Calculated properties

K2BaSnTe4 (I-42m); r²SCAN+rVV10; computed electronic band gap: 1.12 eV